Computed values

a parallel bilayer of WSe2 in AbA BcB stacking, under a vertical pressure of 0.5 GPa, sites lettered from the bottom, anions in capitals; optB86b-vdW (remark: not checked against measurements; sensitive to the choice of valence shells); vertical separation between the closest atomic planes of neighboring layers 3.132 Å
Mo (Im-3m), substitutional Sc solute on the Mo site at a coherent (112) twin boundary; PBEsol on r²SCAN geometries (remark: not checked against measurements); ΔE_seg (site adjacent to the fault plane, nearest position, negative = segregation favored) 0.035 eV
MFM capacitor at 0 V (ferroelectric: Pca21 HfO2 (001), both electrodes: Si-terminated WSi2 (001)), 8 cation planes thick, tetragonal WSi2 strained to fit the film, abrupt single-domain model, polarization counted from cubic fluorite, at the interface that the polarization points toward; r²SCAN+rVV10 (remark: not checked against measurements; the film reconstructed here); interface distance d from the film's terminal cations to the electrode's first atomic layer 2.32 Å; rumpling of the electrode's first atomic plane 0.08 Å; Bader charge summed over the near half of the electrode, per interface area -0.34 e/nm²; average Bader charge per O atom in the film's outermost O layer -1.41 e; maximum O–cation rumpling at the film's termination (positive for O outward) 0.65 Å
pair of neutral Ir and Tl atoms in vacuum, lowest electronic state found, relative to the separated-atom limit; scalar-relativistic Hartree-Fock (remark: not checked against measurements; lacks spin-orbit coupling, which matters here); E_int at R = 1.2 Å 154.5 eV; E_int at R = 1.3 Å 102.2 eV; E_int at R = 1.4 Å 68.01 eV; E_int at R = 1.5 Å 45.41 eV; E_int at R = 1.6 Å 30.35 eV; E_int at R = 1.8 Å 13.02 eV
HF adsorbed on bare amorphous InGaZnO4, coverage 0.86 per nm², reacted: split into F (on In and Zn) and H (on O), 1 F-H bond opened; ωB97M-V//r²SCAN+rVV10 (remark: not checked against measurements; one small patch, and a learned potential made the glass; other products may be lower); reaction energy for chemisorption from the gas, with reaction at the surface (negative = exothermic) -1.89 eV
AlHI2 on Al-terminated Al3Ti(110); RPBE//rev-vdW-DF2 (remark: the same calculation in rev-vdW-DF2 missed its lab check on binding energies); G_ads (harmonic), 10 Pa, 200 °C -0.15 eV; G_ads (harmonic), 10 Pa, 300 °C 0.13 eV; G_ads (harmonic), 10 Pa, 400 °C 0.40 eV
parallel-plate capacitor of wurtzite-type Al0.67Sc0.33N(0001) with both Mo(110) plates grounded, 8 cation planes thick, ordered alloy with zigzag chains of the rarer cation, bcc Mo strained to fit the film, abrupt single-domain model, with 1 N added for each outermost cation at its top interface; PBEsol on r²SCAN+rVV10 geometries (remark: not checked against measurements; an electrode reconstructed); shift in the average of the top and bottom electron barriers on switching the polarization from down to up -0.10 eV; energy difference between polarization states (up minus down) -1.82 J/m²
w-AlN, Ge_Al-B_Al pair, charge-state-specific ground-state geometry; r2SCAN (remark: not checked against measurements); lowest eigenvalue of the elastic dipole tensor in charge state -1, with the Fermi level at the VBM (positive for lattice expansion) -2.7 eV; P2 (principal elastic dipole components ordered P1 ≤ P2 ≤ P3, positive = expansive), q = -1, EF = E_VBM -0.6 eV; maximum eigenvalue of the elastic dipole tensor Pij for q = -1 and EF = E_VBM (positive = expansive) 17.9 eV
free-standing (110) slab of tetragonal (P42/nmc) Hf0.5Zr0.5O2 with 6 cation layers, indexed on a 3.6 × 3.6 × 5.2 Å cell, Hf and Zr in alternate planes, at +1.5% biaxial strain, bare, held to its symmetry; r²SCAN+rVV10 (remark: not checked against measurements; keeps its phase only while its symmetry is held); cation Bader charge averaged over cation layer 1 on both sides (layer 1 = outermost) 2.61 e; cation Bader charge averaged over cation layer 2 on both sides (layer 1 = outermost) 2.67 e; cation Bader charge averaged over cation layer 3 on both sides (layer 1 = outermost) 2.67 e
HfO2(001) (monoclinic, fluorinated, bridging F: 7.6 nm⁻²), surface F atom (bonded to 2 Hf, and to Hf of the adsorbate; 0.1 Å above the adsorbate-free surface's top heavy atom) beside intact adsorbed HfCl4, surface concentration Γ = 0.95 nm⁻²; r²SCAN+rVV10 (remark: one of several forms of this termination; the surface is metastable, as it has a lower form); shortest F–Hf bond length 2.17 Å; d_max(F–Hf) 2.20 Å; F–Hf bond length to the adsorbate 2.49 Å
defect complex of an oxygen vacancy and an added fluorine atom near the a-HfO2/a-InGa3Zn2O8 heterointerface, within non-crystalline HfO2, 0.1 Å from interface no. 2; r2SCAN (remark: one site in one model; the defect moves or rebonds away from this site; a lower structure may be missing; not checked against measurements); E_bind of F (isolated-atom reference, positive = stable against loss of the atom), EF at the amorphous InGa3Zn2O8 VBM 2.59 eV; energy required to remove the F atom to a free atom, with the Fermi level at midgap of amorphous InGa3Zn2O8 3.45 eV; Eb(F) at EF = EC of a-InGa3Zn2O8 (vs. free F atom, Eb > 0 means bound) 4.30 eV
asymmetric Σ11 (77-1)/(-5-57) [1-10] tilt grain boundary in face-centered cubic iridium; RPBE (remark: the same calculation in r2SCAN missed its lab check); grain boundary formation energy 1.401 J/m²